Simulation summary

MS0 gives Hf₃NbN (No. 221) a formation energy from the elements of -0.72 eV/atom. PET-OMat-S (machine-learned potential) predicts that CoNi₇B₄ (No. 35) has a formation energy from the elements of -0.27 eV/atom. RPA@r2SCAN gives SrZnBiH (No. 156) (remark: doubtful: it includes the strain energy of another functional's geometry) a formation energy from the elements of -0.61 eV/atom. GGA-PBEsol predicts that Hf4Pt4InGaSb2 (I-4) has a formation energy from the elements of -0.95 eV/atom. rVV10 gives La2CCl2 (P-3m1) a formation energy from the elements of -1.55 eV/atom. r²SCAN gives AuBiO₂ (No. 12) (remark: doubtful: it includes the strain energy of another functional's geometry) a formation energy from the elements of -0.81 eV/atom. DFT-LDA predicts that WVSSe3 (P3m1) (remark: doubtful: it includes the strain energy of another functional's geometry) has a formation energy from the elements of -0.62 eV/atom. HSE gives K₂TaBiSe₆ (No. 146) (remark: doubtful: it includes the strain energy of another functional's geometry) a formation energy from the elements of -0.59 eV/atom. HSE gives NbPd (No. 123) a formation energy from the elements of -0.37 eV/atom. GGA-PBEsol gives Ba₄Sr₆PdAu (No. 47) a formation energy from the elements of -0.23 eV/atom. r²SCAN gives LaPtNi₃Pd (No. 74) a formation energy from the elements of -0.47 eV/atom. DFT-LDA predicts that CaPbTl2Se2Cl2 (R3m) (remark: doubtful: it includes the strain energy of another functional's geometry) has a formation energy from the elements of -1.23 eV/atom. HSE gives MnIr₃Al₂ (No. 164) (remark: doubtful: it includes the strain energy of another functional's geometry) a formation energy from the elements of -0.97 eV/atom. Experimentally, MnSe2 (Pa-3) has a formation enthalpy of -40 kcal/mol. vdW-DF-cx predicts that MnSe₂ (No. 164) has a formation energy from the elements of -0.46 eV/atom. r²SCAN gives CrPb (P213) (remark: not the ground state) a formation energy from the elements of 0.40 eV/atom. GGA-PBEsol predicts that ScMnSnN (No. 187) has a formation energy from the elements of -0.77 eV/atom.